Simulation summary

Ge3Si3N8 [#5], +2.4% equibiaxial strain in (010) / PBE+D3(BJ) / mean electron effective mass: 0.34 electron masses
Sr2ZrTiO6 (strontium zirconium titanium oxide) [#123], under an applied pressure of 10 GPa / PBEsol / mean electron effective mass: 0.57 electron masses
PtSe2, sheet / GFN1-xTB (tight binding) / mean electron effective mass: 0.44 electron masses
SnSi4C5 [#160] / WC / mean electron effective mass: 0.36 electron masses
HgBr (mercury monobromide) [#139], uniaxial strain ∥ [100]: +1.6% / r2SCAN / mean electron effective mass: 0.35 electron masses
SnCl4 (tetrachlorostannane) [#13] / PBE+D3(BJ) / mean electron effective mass: 0.74 electron masses
α-cristobalite silicon(IV) oxide, uniaxial strain ∥ [110]: +1% / PBEsol / mean electron effective mass: 0.54 electron masses [experiment: SiO2 (amorphous): electron mass = 0.5 m_e (film, tunnelling effective mass, thermally grown thin oxide, Fowler-Nordheim tunnelling)]
cubic cesium thallium trichloride [#225], uniaxial strain ∥ [111]: +1.5% / PBEsol+D3 / mean electron effective mass: 0.19 electron masses
ScGe2SbTe5 [#156] / rev-vdW-DF2 / mean electron effective mass: 0.26 electron masses
Li3TaSe2Te2 [#35] / PBEsol (remark: doubtful) / mean electron effective mass: 1.33 electron masses
HfSi3O8 [#12] / PBE / mean electron effective mass: 0.76 electron masses
Cd3ZnSSe3 [Cm] / PBE / mean electron effective mass: 0.07 electron masses
HfTiO4 [Cm], +1% biaxial strain in the (010) plane / PBE (remark: doubtful) / mean electron effective mass: 4.13 electron masses
Al4SbAs3 [#215] / LDA (VWN) / mean electron effective mass: 0.11 electron masses
ZrPtGe [F-43m] / LDA / mean electron effective mass: 1.10 electron masses
MnMg2S3 (manganese magnesium sulfide) [#119] / r²SCAN+rVV10 / mean electron effective mass: 0.78 electron masses
MgCl2 (anhydrous magnesium chloride) [#136], -1% equibiaxial strain in (001) / PBEsol+D3 / mean electron effective mass: 0.36 electron masses
K2TaNbO6 (potassium tantalum niobium oxide) [#160], +3% equibiaxial strain in (0001) / RPBE / mean electron effective mass: 1.54 electron masses
YAlO3 (yttrium monoaluminate) [#167] / PBE / mean electron effective mass: 1.08 electron masses
TiGeSi4N8 [F-43m] / GLLB-SC (remark: doubtful) / mean electron effective mass: 2.33 electron masses
SnGe2Si3N8 [#5], +2% equibiaxial strain in (001) / WC / mean electron effective mass: 0.29 electron masses
SnSi3Ge4 [#115], uniaxial strain ∥ [001]: -1.6% / r2SCAN / mean electron effective mass: 0.28 electron masses
PbCdS2 (lead cadmium sulfide) [#156] / PBE / mean electron effective mass: 0.42 electron masses
CdZnSSe [#160] / PBEsol / mean electron effective mass: 0.10 electron masses
PbGePAs [#160] / LDA / mean electron effective mass: 0.31 electron masses
ZnSiN2 [R3m] / PBE / mean electron effective mass: 0.20 electron masses
ferroelectric orthorhombic zirconium(IV) oxide, (001) biaxial strain, ε∥ = +1%, ε⊥ = 0 / LDA (remark: doubtful) / mean electron effective mass: 1.87 electron masses
ZrTi3O8 [C222], -1.2% biaxial strain in the (100) plane / PBEsol / mean electron effective mass: 0.62 electron masses
K3Sb (tripotassium antimonide) [#225], under an applied pressure of 2 GPa / PBE+D3 / mean electron effective mass: 0.15 electron masses
beta-K2CO3 [C2/c], +1.5% uniaxial strain along [010] / PBE+D3 / mean electron effective mass: 0.60 electron masses
SnGeSi2O8 [#12] / r2SCAN / mean electron effective mass: 0.33 electron masses
GeTi3O8 [R3m], +1.2% biaxial strain in the (0001) plane / GFN1-xTB (tight binding) (remark: doubtful) / mean electron effective mass: 2.19 electron masses